DFT results

The Li(Hg) defect in orthorhombic ordered Cd0.25Hg0.25Zn0.5Se (space group Pmm2) (1 out of 4) was studied in GGA-PBEsol, where its ΔE_sub equals -1.0 eV.
Within HSE06 hybrid DFT, the P(Sb) defect (site 2 of 4) in triclinic In5AlAs2Sb4 (space group P1) (1 out of 12) (remark: doubtful: it includes the strain energy of another functional's geometry) is found to have a ΔE_sub of -0.2 eV.